Calculated properties

compound & case & functional & remark & E(2 V/nm) − E$_{polar}$(2 V/nm) [meV per 5-atom cell] \\
\hline
an α-In2Se3-type monolayer of Al2Se3 at the transition state of uniform reversal with its dipole like the polar form's & the polar form is taken with its fourfold metal below and sixfold above, in an applied vertical field D/ε0, positive upward, atoms held fixed & LDA & not checked against measurements & 58.33 \\